gas-phase reaction AlH2(EtCp) → AlH2 + EtCp by optB88-vdW//PBE0-D3(BJ) (remark: not checked against measurements) → ΔH_rxn at 298 K 305.2 kJ/mol
gas-phase reaction NiCp2 → NiCp + Cp by ωB97M(2)//PBE0-D3(BJ) (remark: not checked against measurements) → ΔH_rxn at 298 K 365.4 kJ/mol
gas-phase reaction V(NMe2)4 + NH3 → V(NH2)(NMe2)3 + HNMe2 by PBE0-D3(BJ) (remark: not checked against measurements) → heat of reaction at 298 K (ΔH, negative if exothermic) 18.8 kJ/mol, entropy of reaction at 298 K and 1 bar 37 J/(mol K)
gas-phase reaction WCl3 → WCl2 + Cl by rev-vdW-DF2//PBE0-D3(BJ) (remark: a ground state's spin is unsure) → ΔH_rxn at 298 K 444.1 kJ/mol
the gas-phase reaction HfCpCl3 + Si(OH)(OSiH3)3 → HfCp(OH)Cl2 + SiCl(OSiH3)3, second reactant: a molecular model of a lone silanol; surface modeled: silica by CCSD(T)//ωB97X-D3(BJ) (remark: not checked against measurements) → heat of reaction ΔH at 298 K 42.2 kJ/mol
gas-phase silylation Ru(C2H5)Cp(CO)2 + SiHCl3 → Ru(SiCl3)Cp(CO)2 + C2H6 by r2SCAN-D4//ωB97X-D3(BJ) (remark: not checked against measurements) → heat of reaction ΔH at 298 K -155.0 kJ/mol
gas-phase reaction Ti(N(CH3)2)4 → Ti(CH3NCH2)(N(CH3)2)2 + HN(CH3)2 by ωB97M-V//PBE0-D3(BJ) (remark: not checked against measurements) → ΔH_rxn at 298 K 198.9 kJ/mol
bimolecular gas-phase addition step HCHO + MoO2F2 → Mo(HCOO)(OH)F2 by ωB97M-V//ωB97X-D3(BJ) (remark: not checked against measurements) → heat of reaction ΔH at 298 K -45.9 kJ/mol, ΔrG(100 °C, 1 bar) 4.6 kJ/mol, ΔrG(200 °C, 1 bar) 18.3 kJ/mol, ΔrG(300 °C, 1 bar) 31.7 kJ/mol, ΔrG(400 °C, 1 bar) 45.0 kJ/mol